Calculated properties

| Compound | Space group | Case | Functional | Remark | Result |
|---|---|---|---|---|---|
| W_In-H complex near the a-HfO2/a-In3GaZn2O8 interface | - | depth in a-In3GaZn2O8 = 1.3 Å, relative to interface 1 | DFT-HSE06 | one site in one model; includes a wider rearrangement of the stack; its depth differs with its charge; not checked against measurements | passivation reaction energy (negative if exothermic) exchanging atoms with H2 molecules (Fermi level at mid-gap of amorphous In3GaZn2O8) -1.66 eV |
| wurtzite ZnO with Mg on 66.7% of the cation sites | - | (0001) film at -1% biaxial strain, one quasi-random Mg32Zn16O48 cell, uniform polarization reversal through the layered hexagonal structure | r2SCAN+rVV10 | this method missed its lab check; real films switch at far lower fields | intrinsic coercive field from the path's steepest slope (forward) 26.0 MV/cm; intrinsic coercive field from the path's steepest slope (backward) 26.0 MV/cm |
| short-circuited thin-film capacitor of (001)-oriented P4mm BaTiO3 contacted by the VO2 planes of two SrVO3(001) electrodes | - | 17 cation planes thick, ending in BaO, cubic perovskite SrVO3 strained to fit the film, abrupt single-domain model, planes counted from the interface that the polarization points away from | r2SCAN+rVV10 | not checked against measurements | density of states at the Fermi level in cation plane 1 0.011 per eV per cation; density of states at the Fermi level in cation plane 2 0.057 per eV per cation; density of states at the Fermi level in cation plane 3 0.00067 per eV per cation; density of states at the Fermi level in cation plane 4 0.0043 per eV per cation; density of states at the Fermi level in cation plane 5 5e-05 per eV per cation; density of states at the Fermi level in cation plane 6 0.00033 per eV per cation |
| hexagonal NbSi2 (niobium disilicide) | No. 180 | vacancy-mediated Si self-diffusion jump, jump vector (0.32, 0.63, 0) in fractional coordinates, jump length 2.64 Å | DFT-r2SCAN | not checked against measurements | energy barrier 0.65 eV |
| oxygen vacancy after NH addition in the near-interface region of an all-amorphous SiO2-on-InGaZnO4 stack (model #2) | - | depth in a-SiO2 = 0.4 Å, relative to interface 1 | DFT-HSE06 | one site in one model | net spin moment (charge state 0) 0.00 μB |
| cubic RuAl (ruthenium aluminide) | No. 221 | (3 3 -1) facet, unreconstructed, vicinal to (110), second most stable step-edge termination (PBEsol, mid-range chemical potentials), lowest-coordinated atom 7-fold Ru, deficit of 0.5 Al atoms per period relative to bulk plus terraces | DFT-PBEsol | not checked against measurements | surface energy (chemical potentials midway between the pure elements' limits) 3.13 J/m2 |
| gas-phase reaction Al(NMe2)(OH)2 → Al(NMe2)(OH) + OH | - | - | ωB97M-V//PBE0-D3(BJ) | not checked against measurements | bond dissociation enthalpy at 298 K 543.7 kJ/mol; Gibbs energy of reaction at 298 K and 1 bar 497 kJ/mol; Gibbs energy of reaction at 500 K and 1 bar 465 kJ/mol; Gibbs energy of reaction at 700 K and 1 bar 434 kJ/mol |
| C2H5(a) → CH3CH(a) + H(a) on the Si-terminated (112) face of the tetragonal polymorph of MoSi2 | - | - | rev-vdW-DF2 | not checked against measurements | reaction energy (each species adsorbed separately) 0.41 eV |